Computed values

r2SCAN+rVV10 gives Mg3SbAs in P63mc a ΔH_f of -0.6 eV atom⁻¹. r2SCAN+U gives CrCoCl4 in Fdd2 a ΔH_f of -1.2 eV atom⁻¹. r2SCAN+U gives CoYI4F in P-42c a ΔH_f of -1.6 eV atom⁻¹. DFT-r2SCAN predicts that Pt3Hf5 in P63/mcm has a ΔH_f of -0.9 eV atom⁻¹.